| Formula | Space group | Method | Lowest optical phonon frequency at Γ (imaginary shown as negative) [cm-1] |
|---|---|---|---|
| rhombohedral Ba3SiN3 | R-3, No. 148 | MACE-MPA-0+D3(BJ) (machine-learned potential) | 60.06 |